First-principles data

In the lab, PdS (P42/m) shows a formation enthalpy of -75 kJ/mol. With MS2, we obtain for tetragonal palladium sulfide a formation energy of -0.36 eV/atom.
Calculations on C15 TaCo2 [Fd-3m] with rVV10 yield a spin moment of Co of 0.35 μB.
With LDA, we obtain for rock salt lanthanum nitride a computed band gap of 0.00 eV.
Calculations on chalcopyrite LiGaTe2 [I-42d] with HSE06 yield a formation energy of -0.76 eV/atom.